First-principles data

Within r2SCAN, hexagonal Pd2Si (P-62m) is found to have a lattice parameter along the a axis of 6.475 Å and a lattice parameter c of 3.509 Å. Measurements on Pd2Si (P-62m) find a = 6.528, c = 3.437 Å (Fe2P type (C22), Si-rich limit).
The recoil ejection of SiH2 from the surface of Si(111), with one H on each top Si atom, then modified (added H: 3.5 per nm²) (kick along the outward normal to the group SiH2 as a whole, which has 2 Si-Si bonds to the surface and whose Si lies 0.94 Å below the highest atom, 1.15 nm² cell at 0 K) was studied in r2SCAN molecular dynamics (remark: this method missed its lab check on differences between elements' cohesive energies; the threshold for a recoil of one of its atoms alone could be quite different), where its recoil energy at the ejection threshold equals 6.34 eV and its ratio of threshold recoil energy to frozen-atom removal energy equals 1.28.
Within transition-state theory on r2SCAN+rVV10, MoO2Cl2 adsorbed on a full inhibitor layer of trimethoxy(phenyl)silane (bound by SiPh(OMe)3 → SiC9H13O3* + ½ H2; 1.3 per nm²), less one molecule per cell, on bare molybdenum(110) (A = 1.54 nm² per cell) (remark: not checked against measurements; with estimated vibrations) is found to have a molecular desorption activation energy from the local Arrhenius slope at 400 °C of 5.37 eV, a log10 of the prefactor of molecular desorption in s⁻¹ at 400 °C of 18.2, a decadic logarithm of the molecular desorption rate constant in s⁻¹ at 250 °C of -33.6, a decadic logarithm of the molecular desorption rate constant in s⁻¹ at 400 °C of -22.0 and a decadic logarithm of the molecular desorption rate constant in s⁻¹ at 550 °C of -14.7.
Within r2SCAN, a Ga atom (neighbours O at 1.81, 1.84 and 1.92 Å; H at 1.64 Å; nearest metal Zn at 3.05 Å; 1.64 Å from the defect) at an O vacancy holding two H (charge 0; as two H on metals; the missing O was bonded to 1 In, 1 Ga and 2 Zn; nearest metals Ga at 1.9 Å, Zn at 2.2 Å, In at 2.4 Å, Zn at 2.5 Å and Ga at 3.5 Å) in amorphous InGaZnO4 quenched at 3 K/ps (remark: not checked against measurements; a learned potential made the glass; with the core hole its sign may differ) is found to have an initial-state ΔBE(Ga 1s) vs. the Ga mean in the defect-free film of 0.15 eV and a ΔEB(Ga 1s, initial state) with respect to the same site in the defect-free cell of 0.27 eV.
Within PBEsol, wurtzite AlN with Sc on 41.7% of the cation sites ((0001) film at 0% biaxial strain, one quasi-random Al28Sc20N48 cell, single domain) (remark: not checked against measurements) is found to have a piezoelectric stress coefficient e31 of -0.83 C m⁻², a piezoelectric stress coefficient e15 of -0.20 C m⁻² and a piezoelectric stress constant e31,f of a clamped thin film of -3.91 C m⁻².
Within r2SCAN, an O atom (bonded to 2 In, 1 Ga and 1 Zn; 2.93 Å from the defect) at an O vacancy (charge +2; the missing O was bonded to 2 In, 1 Ga and 1 Zn; nearest metals In at 2.1 Å, Zn at 2.4 Å, Ga at 2.4 Å, In at 2.7 Å and In at 3.5 Å) in amorphous In-Ga-Zn-O (In:Ga:Zn = 2:1:1) (remark: not checked against measurements; a learned potential made the glass; the structure isn't a minimum in HSE06; without the cell's charged background, about 0.2 eV higher per unit of positive charge; with the core hole its sign may differ) is found to have an initial-state ΔBE(O 1s) vs. the O mean in the defect-free film of 0.70 eV and a ΔEB(O 1s, initial state) with respect to the same site in the defect-free cell of 0.31 eV.
gaseous NbFCl3 (name: trichlorofluoroniobium) was studied in ωB97X-D3(BJ), where its minimum Cl atomic spin population (Hirshfeld) equals 0.04 and its highest Hirshfeld-partitioned spin population at a single Cl center equals 0.07.
the gas-phase dissociative ionization e⁻ + PH(CF3) → PH + CF3⁺ + 2 e⁻ was studied in B2GP-PLYP-D3(BJ)//ωB97X-D3(BJ) (remark: not checked against measurements), where its reaction threshold energy from thermochemistry at 0 K equals 11.82 eV.
Si–O bond cleavage in Si(OH)3-OZr(OH)3 (zirconium silicate cluster model) by HF with H3O⁺ in aqueous solution (microsolvated by 3 additional H2O, c(preassociated etchant) = 1 mol/L, associative path) was studied in PBE0-D3(BJ)/SMD//B3LYP-D4 (remark: this method missed its lab check; includes the metal's uptake of water; the metal may hold too few waters; forms with a further bridge, which can be much lower, were left out), where its ΔG of the product complex vs. separated reactants (25 °C) equals -53.9 kJ mol⁻¹.
An O atom (in C4H12NO3Si; bonded to H and O; accepting 2 H bonds from O, donating an H bond to O) of the adsorbed product of the step O-SiMe2(NMe2)* + O3 → O-SiMe2(NMeCH2-OOOH)* (earlier: SiMe2(NMe2)2 binds at O-H and loses NMe2 as HNMe2) on α-cristobalite SiO2(101) with 4.9 Q³ silanols/nm² (at a coverage of 0.61/nm²) was studied in HSE06 ΔSCF on r2SCAN+rVV10 geometries (remark: not checked against measurements; the product may have lower forms; less sure, as electrons probably drifted into a level that the hole pulls down), where its O 1s XPS chemical shift referenced to the O-bonded O atom of gas-phase O3 equals -2.00 eV.
Within RPBE//rev-vdW-DF2, CHNCH adsorbed on Al/Ir-terminated IrAl(110) (remark: the same calculation in rev-vdW-DF2 missed its lab check) is found to have an E_form (ref. CH4(g), NH3(g), H2(g)) of 3.81 eV.
the aqueous equilibrium [Pb(NH3)2(H2O)2]²⁺ + H2O ⇌ [Pb(NH3)2(OH)(H2O)2]⁺ + H⁺ was studied in ωB97M-V/SMD//B3LYP-D4 with 12 explicit outer waters (remark: this method missed its lab check; the method's mean absolute error on like measurements is 1.6 log units), where its acid dissociation constant (pKa) at 25 °C equals 6.1 and its ΔG° of reaction at 25 °C equals 34.7 kJ mol⁻¹.
Within PBEsol on r2SCAN geometries, molybdenum impurity atoms dissolved in hexagonal ZrB2 (P6/mmm) (chemical potentials bounded by the elemental phases or spontaneous vacancy formation, competing compounds not considered) (remark: the same calculation in r2SCAN missed its lab check; may not be converged with the cell's size; this route is in doubt) is found to have an equilibrium Ea for Zr-vacancy-assisted diffusion from the ground-state site, Zr-rich of 11.79 eV and an equilibrium Ea for Zr-vacancy-assisted diffusion from the ground-state site, B-rich of 8.55 eV.
Within HSE06 on r2SCAN geometries, a Ga atom (bonded to 4 O; to 5 O without the defect; 2.10 Å from the defect) at an O vacancy holding one H (charge +1; as H on metal; the missing O was bonded to 3 In and 1 Ga; nearest metals In at 2.1 Å, Ga at 2.1 Å, In at 2.4 Å, In at 2.6 Å and In at 3.3 Å) in amorphous indium gallium oxide with an atomic In:Ga ratio of 2:1 (remark: such values missed their lab check; a learned potential made the glass) is found to have a ⁷¹Ga NMR quadrupolar coupling parameter C_Q of 23.1 MHz.
Within optB88-vdW//rev-vdW-DF2, the reaction Ru(tmm)(CO)2* → Ru(tmm)(CO)* + CO* on Ru(0001) (tmm: trimethylenemethane) (remark: the same calculation in rev-vdW-DF2 missed its lab check; the barrier may be too low, as DFT didn't follow the whole path) is found to have an ETS − EIS, with the adsorbed reactant as initial state of 0.43 eV.
Within r2SCAN+rVV10, a substrate-free alpha-Ga2O3 film (R-3c corundum) with (10-10) orientation and 7 layers of cations (indexed with a = 5.0 Å, b = 5.0 Å, c = 13.4 Å, no adsorbates) (remark: this method missed its lab check) is found to have an interlayer relaxation between cation layers 1 and 2 relative to the bulk (numbered from the surface, averaged over both faces) of -17.0 %, an interlayer relaxation between cation layers 2 and 3 relative to the bulk (numbered from the surface, averaged over both faces) of 11.4 % and an interlayer relaxation between cation layers 3 and 4 relative to the bulk (numbered from the surface, averaged over both faces) of -2.0 %.
the gas-phase reaction AsCl2(NHMe) → AsCl2 + NHMe was studied in a collision-limit estimate on PBE0-D3(BJ) (remark: not checked against measurements), where its common logarithm of an upper bound on the high-pressure-limit rate constant in s⁻¹ at 200 °C equals -9.9, its common logarithm of an upper bound on the high-pressure-limit rate constant in s⁻¹ at 300 °C equals -4.9 and its common logarithm of an upper bound on the high-pressure-limit rate constant in s⁻¹ at 400 °C equals -1.4.
Within B2GP-PLYP-D3(BJ)//ωB97X-D3(BJ), the gas-phase dissociative ionization e⁻ + BMe(OMe)2 → BMe(OMe)⁺ + OCH3 + 2 e⁻ (remark: not checked against measurements) is found to have a reaction threshold energy from thermochemistry at 0 K of 11.34 eV.
Within rev-vdW-DF2, the band of the antisymmetric Si-C stretch of CH3 bonded to Si (mixed with the rock of CH3 bonded to Si; one mode per cell) at the reacting site after the step SiMe3(NMe2) → SiMe3* + NMe2* on clean α-Al2O3(0001) surface (in-plane cell area of 1.4 nm²) (remark: such values missed their lab check in r2SCAN+rVV10; the product may have lower forms) is found to have a harmonic vibrational frequency of 661 cm⁻¹.
Within r2SCAN+rVV10, the reaction O-H* + HfCp2Cl2 → O-Hf(C5H5)2Cl* + HCl (HfCp2Cl2 = dichlorobis(cyclopentadienyl)hafnium) at a full inhibitor layer of (dimethylamino)trimethylsilane (bound by SiMe3(NMe2) + H* → SiC3H9* + C2H7N; 2.5 per nm²) on amorphous HfO2 with 6.7 OH per nm² (1.19 nm² cell) (remark: not checked against measurements; one patch of a glass that a learned potential made) is found to have a transition-state energy relative to the separated reactants of 1.19 eV, an energy barrier with respect to the adsorbed state of 1.98 eV, a TS energy on the inhibited surface relative to that on the uninhibited surface, each at its best site of 1.75 eV and a reaction energy including product desorption, relative to the separated reactants of 1.85 eV.
Within rev-vdW-DF2, an adlayer of Cp on Al/Sc-terminated Al3Sc(111) (1.16 nm² cell) (remark: not checked against measurements; the surface itself rearranges) is found to have an adsorbate formation energy averaged over the layer, 3.4 nm⁻², with chemical potentials set by CH4(g) and H2(g) of 4.62 eV.
Within HSE06, C at an interstitial site near the interface between (11-20)-oriented 4H-SiC and its SiO2 overlayer (0.8 Å into the amorphous SiO2 from interface 1, bonded to 1 C + 1 O at charge +2, bonded to 1 C + 1 O + 1 Si at charge 0) (remark: one site in one model; a metastable level; this method missed its lab check) is found to have a Fermi level above the amorphous SiO2 VBM at which charge states +1 and 0 have equal formation energy of 3.01 eV and a CTL (+1/0) depth below the a-SiO2 CBM of 4.46 eV.
Within r2SCAN with HSE06 band edges, an interstitial Cr atom (Cr_i) in tetragonal ZrO2 (P4_2/nmc) (remark: a lower state may be missing; a charge may not be stable; such peaks were too low in GaN) is found to have an Eem (radiative h⁺ capture, initial charge +2) of 2.78 eV.
An O atom (neighbours Ga at 1.80 Å (which has 4 O), Ga at 1.83 Å (3 O); 2.72 Å from the defect) at an O vacancy holding one H (charge 0; as H on metal; the missing O was bonded to 3 Ga; nearest metals Ga at 1.7 Å, Ga at 1.9 Å, Ga at 2.1 Å, Ga at 3.4 Å and Ga at 3.5 Å) in amorphous gallium zinc oxide with an atomic Ga:Zn ratio of 5:1 was studied in HSE06 on r2SCAN geometries (remark: not checked against measurements; a learned potential made the glass; it may ionize in a larger cell; this form is never the stable one in HSE06), where its Fermi contact coupling A_iso of ¹⁷O equals -132 MHz, its principal value of A(¹⁷O) with the smallest magnitude equals -116 MHz, its ¹⁷O HFC tensor principal value of intermediate magnitude equals -117 MHz and its principal value of A(¹⁷O) with the largest magnitude equals -162 MHz.
Within ωB97M-V//r2SCAN+rVV10, atomic N adsorbed on bare anatase TiO2(101) (surface coverage 0.86 /nm²) (remark: not checked against measurements) is found to have an energy of adsorption, negative when adsorption is favorable of -1.36 eV and an adsorption energy referenced to half a gas-phase N2 molecule of 3.65 eV.
InAs (space group F-43m) doped with 6.6×10²⁰ cm⁻³ Se occupying 3.7% of the As sublattice (neutral dopants in a periodic supercell, lattice constants fixed at the undoped r2SCAN+rVV10 values, without SOC) was studied in r2SCAN (remark: not checked against measurements), where its Fermi-surface band velocity as a fraction of the undoped band's, corrected for folding by the dopant superlattice equals 0.99, its spectral weight of the unfolded band at the Fermi surface equals 93 %, its fraction of the band's weight on selenium at the Fermi surface equals 2.3 % and its site-projected band weight at the Fermi surface (replaced atom, before doping) equals 1.4 %.
gaseous MoBr3 (name: molybdenum tribromide) was studied in ωB97M-V//ωB97X-D3(BJ) (remark: not checked against measurements), where its vertical ionisation energy (VIE) equals 9.00 eV, its adiabatic ionisation potential (AIP) equals 8.84 eV, its EA_vert equals 2.13 eV, its electron affinity E(optimized neutral) − E(optimized anion) equals 2.79 eV and its anion vertical detachment energy equals 3.32 eV.
Within ωB97X-D3(BJ), gaseous AlMe(NEt2)⁺ (singlet, cation of: (diethylamido)(methyl)aluminium) is found to have an Al–C interatomic distance (central atom to ligand) of 1.905 Å, an interatomic distance d(Al-N) of 1.727 Å and a θ(C–Al–N) of 179 °.
Within r2SCAN, interstitial F at the coincidence interface of RuAl(110) with Ta-terminated WC-type TaN(0001) (A = 1.51 nm² per solute, coincidence lattice of 6:10 surface meshes, azimuthal rotation 24.7°, TaN strained by 1.6% and -0.5%) (remark: this method missed its lab check; an idealized interface, with no sites tried inside the TaN; its electronic state is unsure; the host has moments that may be an artifact; the conductor would break within itself first) is found to have a Rice-Wang embrittlement energy per solute atom, signed negative for embrittlers and positive for cohesion enhancers, solute ending up on the TaN fracture surface of -3.94 eV and a change in interfacial work of separation ΔW_sep per area, solute on the TaN side after fracture of -0.42 J/m2.
Within transition-state theory on ωB97M(2)//PBE0-D3(BJ), the gas-phase reaction WF6 + SiH4 → WHF5 + SiH3F (remark: not checked against measurements) is found to have a log10 k_eff (s⁻¹) per molecule at 100 Pa co-reactant pressure and 200 °C of -9.1, a log10 k_eff (s⁻¹) per molecule at 100 Pa co-reactant pressure and 300 °C of -7.0 and a log10 k_eff (s⁻¹) per molecule at 100 Pa co-reactant pressure and 400 °C of -5.4.
Within binary-encounter-Bethe (BEB) theory on Hartree-Fock orbitals with an ωB97M-V threshold, gaseous AlCl2(NSi2H6) (name: dichloro(disilylamido)aluminium) (remark: not checked against measurements) is found to have a Maxwellian electron-impact ionization rate coefficient at Te = 2 eV of 2.7e-16 m³/s, a Maxwellian electron-impact ionization rate coefficient at Te = 3 eV of 2.8e-15 m³/s, a Maxwellian electron-impact ionization rate coefficient at Te = 5 eV of 2.2e-14 m³/s and a Maxwellian electron-impact ionization rate coefficient at Te = 10 eV of 1.2e-13 m³/s.
rutile-structured TiO2 (film orientation: (111), strain: 25% of full match to MoO2, space group: C2/c, axes: ideal rutile cell with a ≤ b, single domain, temperature: 0 K, fixed strain) was studied in LDA (remark: the same calculation in r2SCAN+rVV10 missed its lab check; undoped rutile TiO2 comes out much too soft), where its minimum eigenvalue of the total (electronic + ionic) dielectric tensor equals 134, its principal static dielectric constant ε2 (ε1 ≤ ε2 ≤ ε3) equals 186 and its static dielectric constant κ along the highest-permittivity principal axis equals 351.